Zr5P2Se4 [C2/m], neutral selenium vacancy (V_{Se}) (6-fold site), 33-site supercell / HSE12s / electronic DOS in a window of about ±0.4 eV centered on the Fermi energy 0.382 states/eV per atom
IrCu3 [P63/mmc], neutral carbon interstitial (C_{i}), 24-site supercell / optB88-vdW / electronic DOS in a window of about ±0.4 eV centered on the Fermi energy 0.715 states/eV per atom